DFT results

WC run on HfVGe in P4/nmm, tetragonal, (001) surface, 7.2-Å-thick slab finished: WF = 3.31 eV
DFT (LDA) run on MnAl2Ge, (001) film, about 8 Å thick (on the ordered crystal's own axes), with Tl for the outermost Al finished: density of electronic states g(E) within roughly 0.2 eV on either side of the Fermi level = 0.810 states/eV per atom, electron spin polarization in an energy window around EF = -64.02 %, largest local spin magnetic moment μ_spin = 2.100 μB
DFT-r2SCAN run on W3Mo3Al2 in R32, (10-10) surface, 6.0 Å film finished: mean nearest-neighbour (NN) spacing = 2.531 angstrom, geometric slab thickness excluding atomic radii = 4.620 angstrom, smallest interatomic separation = 2.452 angstrom
DFT-PBEsol run on PtNi4 in I4/m, tetragonal, (110) surface, 4.0-Å-thick slab finished: WF = 4.57 eV
vdW-DF-cx run on CaSiN2 in Pna2_1, orthorhombic, O_N (site 1 of 2), 1 of 16 replaced (remark: doubtful: it includes the strain energy of another functional's geometry) finished: substitution energy = -0.66 eV
HISS run on Sc5Ni2Sn in Fmmm, orthorhombic, Pd_Ni, 1 of 8 replaced (remark: doubtful: it relaxed to a cell whose proportions differ from the given one's by over 8%) finished: density of electronic states g(E) within roughly 0.4 eV on either side of the Fermi level = 0.606 states/eV per atom
DFT-HSE06 run on LaYAgAl in F-43m, cubic finished: theoretical VBM–CBM gap = 0.00 eV
DFT-r2SCAN run on monoclinic Ga2S3 in Cc, monoclinic, Mn_Ga (site 1 of 2), 1 of 24 replaced finished: a = 11.29 angstrom, lattice parameter b = 6.451 angstrom, lattice parameter c = 7.056 angstrom, average bond length at the dopant site (4 nearest neighbors) = 2.350 angstrom, lattice volume change on a per-atom basis = 0.161 %
DFT-PBEsol run on Zn5SSe2Te2 in I-4m2, tetragonal finished: lowest ω_opt(Γ) (< 0 if imaginary) = 44.22 1/cm
SCAN+rVV10 run on Pd4Te5S3 in P3m1, trigonal, Va_Pd (q = 0) (site 4 of 4), 36-atom supercell, elemental reference states (remark: doubtful: it includes the strain energy of another functional's geometry) finished: energy of formation = 1.35 eV
HISS run on Si7C in I-42m, tetragonal finished: theoretical smallest direct gap = 1.294 eV
DFT-r2SCAN run on AuSnSb2 in I-42d, tetragonal, O_i (q = 0), 32-atom supercell finished: density of electronic states g(E) within roughly 0.4 eV on either side of the Fermi level = 0.396 states/eV per atom
DFT-HSE06 run on ZnHfN2 in I-42d, tetragonal, Zn_Hf (q = 0), 32-atom supercell finished: theoretical widest band gap in the vicinity of the Fermi level = 2.355 eV, theoretical E_gap (HOMO-LUMO) = 0.000 eV, total magnetic moment per cell = 2 μB, largest local spin magnetic moment μ_spin = 0.351 μB
DFT-PBEsol run on CaAu7 in Fm-3m, cubic, Au_i (q = 0), in the calcium-rich limit, using a cell of 32 atoms (remark: doubtful) finished: energy of formation = 2.19 eV
DFT-PBEsol run on InGa2P2Sb in Cm, monoclinic, (010) surface, 6.2-Å-thick slab finished: surface formation energy = 0.69 J/m²
r2SCAN+D3(BJ)+SOC run on WMoGeSi3 in Cmcm, orthorhombic, (010) surface, 11.9-Å-thick slab finished: density of electronic states g(E) within roughly 0.2 eV on either side of the Fermi level = 0.331 states/eV per atom
AM05 run on Mo3Al8 in C2/m, monoclinic finished: density of electronic states g(E) within roughly 0.4 eV on either side of the Fermi level = 0.200 states/eV per atom
DFT-PBEsol run on ZrGeO4 in I4_1/a, tetragonal, Rh_Zr, 1 of 8 replaced finished: total magnetic moment per cell = 1 μB, largest local spin magnetic moment μ_spin = 0.501 μB
DFT-r2SCAN run on BaZn2B2O6 in P-1, triclinic, Ag_Zn, 1 of 6 replaced finished: a = 4.988 angstrom, lattice parameter b = 5.116 angstrom, lattice parameter c = 6.952 angstrom, average bond length at the dopant site (4 nearest neighbors) = 2.245 angstrom, lattice volume change on a per-atom basis = 0.278 %
DFT-PBEsol run on Ru2CuZn9 in P4/mmm, tetragonal, Zn_Cu (q = 0), 48-atom supercell finished: density of electronic states g(E) within roughly 0.4 eV on either side of the Fermi level = 0.406 states/eV per atom
BEEF-vdW run on SnGeSe4 in P-42c, tetragonal, (101) surface, 15.1-Å-thick slab finished: E_vac − E_VBM = 5.44 eV
DFT-HSE06 run on La6SbBi5 in C2/m, monoclinic finished: density of electronic states g(E) within roughly 0.4 eV on either side of the Fermi level = 0.111 states/eV per atom
BEEF-vdW run on Sc3CuZn3Si2 in P31m, trigonal, Va_Sc (q = 0), 27-atom supercell finished: density of electronic states g(E) within roughly 0.4 eV on either side of the Fermi level = 0.388 states/eV per atom
SCAN run on Sc4SnSbTe2 in P2/m (remark: doubtful: it includes the strain energy of another functional's geometry) finished: formation energy from the elements = -1.09 eV atom⁻¹